First-principles data

beta-GaS, two-dimensional crystal, 1L; PBE+D3(BJ); directional harmonic mean hole mass ⟨1/m_h*⟩⁻¹ 4.347 m₀
Al2GaInS6 in R3, no. 146; r2SCAN+D4; directional harmonic mean hole mass ⟨1/m_h*⟩⁻¹ 0.660 m₀; shear modulus (VRH average) 45.60 GPa; polycrystalline Young's modulus (Hill) 118.7 GPa; Γ-point frequency of the computational cell's topmost phonon branch 388.8 cm⁻¹; Poisson's ratio ν_H in the Hill approximation 0.301; isotropic aggregate V_P 6.425 km/s
ordered As2Se0.5S2.5, two-dimensional crystal; DFT (LDA); directional harmonic mean hole mass ⟨1/m_h*⟩⁻¹ 0.564 m₀
Al4In2P2As3Sb in Cm; DFT (r2SCAN); directional harmonic mean hole mass ⟨1/m_h*⟩⁻¹ 0.237 m₀; mixing enthalpy with respect to Cm In6P2As3Sb and Cm Al6P2As3Sb 10.64 meV/atom
WSSe in R3m, no. 160, two-dimensional crystal, 3 layers thick; PBE+D3(BJ); directional harmonic mean hole mass ⟨1/m_h*⟩⁻¹ 0.899 m₀
3R-MoS2 in R3m, no. 160, two-dimensional crystal, 2 layers thick; LDA (VWN); directional harmonic mean hole mass ⟨1/m_h*⟩⁻¹ 0.983 m₀
Zn2CdMgO4 in Amm2, no. 38; DFT (PBE); directional harmonic mean hole mass ⟨1/m_h*⟩⁻¹ 0.506 m₀; shear modulus (VRH average) 29.16 GPa; polycrystalline Young's modulus (Hill) 80.00 GPa; Γ-point frequency of the computational cell's topmost phonon branch 553.9 cm⁻¹; mixing enthalpy with respect to Cmmm MgZnO2 and Cmmm CdZnO2 18.44 meV/atom
Zn3Be3Se3TeS2 in P31m, no. 157; DFT (PBEsol); directional harmonic mean hole mass ⟨1/m_h*⟩⁻¹ 0.446 m₀; shear modulus (VRH average) 37.73 GPa; polycrystalline Young's modulus (Hill) 96.31 GPa; Γ-point frequency of the computational cell's topmost phonon branch 532.9 cm⁻¹; Poisson's ratio ν_H in the Hill approximation 0.276; isotropic aggregate V_P 5.122 km/s
Hf2GeSi3N8 in Pm, no. 6; DFT (PBE) (remark: doubtful); directional harmonic mean hole mass ⟨1/m_h*⟩⁻¹ 1.594 m₀
BaSrZr2O6 in Cmmm; DFT (r2SCAN); directional harmonic mean hole mass ⟨1/m_h*⟩⁻¹ 1.268 m₀
ZnCdGeSiO6 in R3; DFT (LDA) (remark: doubtful); directional harmonic mean hole mass ⟨1/m_h*⟩⁻¹ 2.153 m₀
ZnHg3CdMgTe6 in P1, no. 1; DFT (PBE); directional harmonic mean hole mass ⟨1/m_h*⟩⁻¹ 0.095 m₀
In2ScGaAl4N8 in Cm; DFT (PBE) (remark: doubtful); directional harmonic mean hole mass ⟨1/m_h*⟩⁻¹ 0.723 m₀
YLaCl6 in P-6, no. 174; DFT (PBE) (remark: doubtful); directional harmonic mean hole mass ⟨1/m_h*⟩⁻¹ 1.891 m₀
tellurantimony (Sb2Te3), two-dimensional crystal, 2 layers thick; PBE+D3(BJ); directional harmonic mean hole mass ⟨1/m_h*⟩⁻¹ 0.179 m₀
PtSnS2Se2 in Pm, no. 6, two-dimensional crystal, 1L; DFT (PBE); directional harmonic mean hole mass ⟨1/m_h*⟩⁻¹ 0.412 m₀